Simulation summary

* clean TiN(100) surface, N atom (in C12H29N3Ta; bonded to C and Ta, and to Ti of the surface) of the adsorbed product of the step Ta(NtBu)(NEt2)3 → Ta(NtBu)(NEt2)2* + NEt2*, 0.86 nm⁻² coverage: r2SCAN on r2SCAN+rVV10 geometries (remark: the product may have lower forms) Bader charge of N (ground state) -1.33 e
* silanol-terminated SiO2 (α-cristobalite, (101) face) with 4.9 single ≡Si–OH sites per nm², N atom (in C2H7GaN; bonded to 2 H and Ga; accepting an H bond from O) of the adsorbed product of the step O-GaEt2* + NH3 → O-GaEt(NH2)* + C2H6 (earlier: GaEt3 binds at O-H and loses Et as C2H6), 0.61 nm⁻² coverage: r2SCAN on r2SCAN+rVV10 geometries (remark: the product may have lower forms) Bader charge of N (ground state) -1.37 e, Bader charge of N (with the core hole, counting its charge) -1.26 e, adsorbate's gain of Bader electrons with the core hole (which overstates the charge transfer) 0.18
* F-terminated m-HfO2(-111) (18.3 F nm⁻²), N atom (bonded to 2 C and Ta; N-C 1.45 Å, N-Ta 2.04 Å) of intact adsorbed Ta(NMe2)5, 0.76 nm⁻² coverage: r2SCAN on r2SCAN+rVV10 geometries (remark: the surface is metastable, as it has a lower form; a bond of the surface opens) Bader charge of N (ground state) -1.24 e, Bader charge of N (with the core hole, counting its charge) -1.19 e, adsorbate's gain of Bader electrons with the core hole (which overstates the charge transfer) 0.10
* AlN(0001) with NH3 adsorbed on a quarter of the first-layer Al atoms and NH2 on all the others, surface N atom (bonded to 2 H, N and Al; donating an H bond to N; 0.2 Å below the adsorbate-free surface's top heavy atom; one of 2 alike) beside reacted ClF3 (split into ClF2 (with no bond to the surface) and F (on H)), 1.00 nm⁻² coverage: r2SCAN on r2SCAN+rVV10 geometries (remark: the slab has an unscreened polarization field; other products may be lower) Bader charge of N (ground state) -1.11 e, Bader charge of N (with the core hole, counting its charge) -1.04 e, range of the initial-state N 1s shifts over the like atoms (highest less lowest) 0.27 eV
* bare β-Si3N4 (0001) surface, surface N atom (bonded to 2 Si, and to Si of the adsorbate; 0.1 Å below the adsorbate-free surface's top heavy atom) beside reacted SiH(NMe2)3 (split into C6H18N3Si (on N and Si) and H (on N)), 0.67 nm⁻² coverage: r2SCAN on r2SCAN+rVV10 geometries (remark: the surface is metastable, as it has a lower form; other products may be lower) Bader charge of N (ground state) -2.27 e, Bader charge of N (with the core hole, counting its charge) -1.71 e
* hydroxylated (111) surface of bixbyite-type In2O3 with a bridging OH coverage of 3.4 nm⁻², N atom (in C9H17N2Zr; bonded to 2 C and Zr, and to In of the surface) of the adsorbed product of the step O-H* + ZrCp(NMe2)3 → O-Zr(C5H5)(NMe2)2* + HNMe2, 0.56 nm⁻² coverage: r2SCAN on r2SCAN+rVV10 geometries (remark: the product may have lower forms) Bader charge of N (ground state) -1.27 e, Bader charge of N (with the core hole, counting its charge) -1.20 e, adsorbate's gain of Bader electrons with the core hole (which overstates the charge transfer) 0.25
* hydroxylated α-Al2O3(0001) slab carrying 15.3 bridging OH groups per square nanometer of surface, N atom (in a molecule with no bond to the surface; bonded to 3 C; one of 2 alike) of intact adsorbed 1,3-dimethylimidazol-2-ylidene, 0.73 nm⁻² coverage: r2SCAN on r2SCAN+rVV10 geometries Bader charge of N (ground state) -1.35 e, Bader charge of N (with the core hole, counting its charge) -1.23 e, adsorbate's gain of Bader electrons with the core hole (which overstates the charge transfer) 0.08
* h-boron nitride, Si_{B}-N_{B} pair, +1 charge state, lattice parameters fixed at experimental values: r²SCAN Bader charge of N (one atom 2.7 Å from the defect's centre) -2.25 e, Bader charge of N (one atom 2.8 Å from the defect's centre) -2.29 e, Bader charge of B (one atom 3.0 Å from the defect's centre) 2.21 e, Bader charge of B (mean over 2 atoms 3.3 Å from the defect's centre) 2.21 e, Bader charge of B (mean over 2 atoms 3.4 Å from the defect's centre) 2.23 e, Bader charge of B (one atom 3.5 Å from the defect's centre) 2.21 e